First-principles data

When a neutral magnesium-site vacancy in ordered Mg0.5Hg0.5Se [Cm] (under +2% of biaxial strain in the (10-10) plane ({211} on the underlying cubic axes), 36-atom cell, from the pure elements) is calculated with DFT (LDA), the energy of formation is 4.5 eV.
When CsCl-type FeAl(110) (8.2 Å film) is calculated with DFT-r2SCAN (remark: doubtful), the work function is 4.6 eV.
We ran DFT-r2SCAN on Hf2TiSnO8 [P2] and found that its formation energy is -3.1 eV per atom.
When Li2Mg3As2Se [P4/mmm] is calculated with DFT-PBEsol, the cell length a is 3.867 Å and the length of lattice vector c is 9.859 Å.